{"compound": "wurtzite GaN", "system": "W at an interstitial site, charge +2, spin 1, about Cs symmetry, nucleus: Ga with 4 N at 1.93 to 2.00 Å, 4.54 Å from the atom with the most spin", "method": "DD-PBE0 on HSE06 geometries", "e²qQ/h for ⁶⁹Ga [MHz]": 17.5, "N↑ − N↓ in the atom's Voronoi cell [electrons]": 0.013}
{"compound": "monoclinic Ga2O3", "system": "Sn–Li complex (Sn_Ga–Li_Ga), charge 0, spin 1/2, on the Ga site with 6 O at a mean 2.00 Å and the Ga site with 6 O at a mean 2.00 Å, about C1 symmetry, nucleus: Ga with 6 O at 1.93 to 2.05 Å, 2.05 Å from the atom with the most spin", "method": "PBEsol on HSE06 geometries", "e²qQ/h for ⁶⁹Ga [MHz]": 13.8, "N↑ − N↓ in the atom's Voronoi cell [electrons]": -0.005}